First-principles data

Crystal & Symmetry & System & Method & Remark & E$_{form}$ [eV atom⁻¹] \\
\hline
CaLa$_{2}$HfO$_{6}$ & P$\bar{6}$m2, hexagonal & - & SevenNet-l3i5 (machine-learned potential) & - & -3.24 \\
NbMo$_{3}$Se$_{7}$Te & P3m1, trigonal & - & HSE06+D3(BJ) & doubtful: it includes the strain energy of another functional's geometry & -0.72 \\
BaSr$_{4}$La & Amm2, orthorhombic & - & PET-OMat-S (machine-learned potential) & - & 0.11 \\
InAlTe$_{2}$ & Cm, monoclinic & - & DFT-HSE06 & - & -0.46 \\
Ca$_{2}$PbCl$_{6}$ & P$\bar{3}$1c, trigonal & - & PET-OMAD-S+D3(BJ) (machine-learned potential) & - & -2.09 \\
CrNiGe & P63/mmc & - & mBEEF & not the ground state; doubtful & -0.24 \\
Cu$_{8}$Ga & I4/mmm, tetragonal & - & DFT-r2SCAN & - & -0.04 \\
C$_{8}$H$_{6}$Br$_{2}$N$_{2}$ & Pca2$_{1}$, orthorhombic & - & rVV10 & - & -0.11 \\
ZnAg$_{2}$C$_{2}$O$_{6}$ & P$\bar{3}$, trigonal & - & DFT (LDA) & doubtful: it includes the strain energy of another functional's geometry & -1.15 \\
YbMn$_{2}$Ge$_{2}$ & I4/mmm, tetragonal & - & DFT-r2SCAN & not the ground state; doubtful & -0.54 \\
cubic ScPb$_{2}$TaO$_{6}$ & Fm$\bar{3}$m, cubic & - & RPA@r2SCAN & - & -2.57 \\
InGaMgS$_{4}$ & R3m, rhombohedral & - & DFT-HSE06 & - & -0.87 \\
Rb$_{2}$CaHgF$_{6}$ & Fm$\bar{3}$m, cubic & - & PET-MAD-S 1.6 (machine-learned potential) & - & -2.97 \\
Fe$_{2}$Co$_{3}$Ga & C2/m, monoclinic & - & DFT-HSE06 & - & -0.30 \\
CaPbP$_{2}$O$_{8}$ & C2/c, monoclinic & - & DFT-r2SCAN & doubtful: it includes the strain energy of another functional's geometry & -2.36 \\
PtTiGeSi & P4mm & - & RPA@r2SCAN & - & -0.39 \\
C$_{18}$H$_{8}$N$_{4}$O$_{2}$ & C2/m, monoclinic & - & HSE06+D3(BJ) & doubtful: it includes the strain energy of another functional's geometry & -0.02 \\
HfNi$_{4}$Au & F$\bar{4}$3m, cubic & - & DFT-PBEsol & - & -0.47 \\
CaSbS$_{3}$ & R$\bar{3}$, rhombohedral & - & r2SCAN+D3(BJ) & - & -1.02 \\
Fe4Ir & I4/m & - & PET-OMat-S (machine-learned potential) & - & -0.04 \\
KScIn$_{2}$Br$_{6}$ & R3, rhombohedral & R3 order with 70% unlike pairs & DFT-HSE06 & - & -1.49 \\
ZrMnPd6 & P4/mmm & - & DFT-r2SCAN & - & -0.63 \\
Sn$_{2}$Te & Cmcm, orthorhombic & - & DFT-PBEsol & - & -0.08 \\
Tl$_{2}$HfBr$_{5}$I & I4mm, tetragonal & - & SCAN & doubtful: it includes the strain energy of another functional's geometry & -1.38 \\
Cu$_{7}$Fe & Fm$\bar{3}$m, cubic & - & WC & not the ground state; doubtful: it includes the strain energy of another functional's geometry & 0.12 \\
Hf$_{5}$C$_{4}$O & Immm, orthorhombic & - & OFR2 & - & -1.50 \\
ReOF4 & C2/c & - & rVV10 & - & -2.19 \\
Sc$_{4}$H$_{11}$F & Cm, monoclinic & - & DFT (LDA) & doubtful: it includes the strain energy of another functional's geometry & -1.02 \\
Hf$_{4}$ZrRh & P4/mmm, tetragonal & - & DFT (LDA) & doubtful: it includes the strain energy of another functional's geometry & -0.27 \\
Mn2CuNiSe4 & P-42m & - & optB88-vdW & doubtful: it includes the strain energy of another functional's geometry & -0.29 \\
MgHf$_{2}$C & R3m, rhombohedral & - & DFT-PBEsol & - & -0.50 \\
SnTiTe$_{4}$ & P2/m, monoclinic & - & GAM & doubtful: it includes the strain energy of another functional's geometry & -0.07 \\